| formula | system | functional | remark | isotropic hyperfine constant A$_{iso}$ of ¹¹⁵In [MHz] | smallest-magnitude eigenvalue of the In-115 hyperfine matrix [MHz] | ¹¹⁵In hyperfine coupling tensor principal component (intermediate in magnitude) [MHz] | ¹¹⁵In hyperfine interaction along the principal axis of strongest coupling [MHz] |
|---|---|---|---|---|---|---|---|
| low-density amorphous InGaZnO$_{4}$ (5.24 g/cm³) | In atom (neighbours O at 2.14, 2.15, 2.21, 2.21, 2.30 and 2.40 Å; nearest metal Ga at 3.14 Å; 4.56 Å from the defect) at an O vacancy holding one H (charge 0; as H on metal; the missing O was bonded to 2 Ga and 1 Zn; nearest metals Zn at 1.8 Å, Ga at 2.0 Å, Ga at 2.8 Å, Ga at 3.7 Å and Ga at 4.0 Å) | LAK on r²SCAN geometries | not checked against measurements; a learned potential made the glass; the isotropic part lacks core polarization; this form is never the stable one in HSE06 | 86.0 | 83.0 | 83.0 | 91.0 |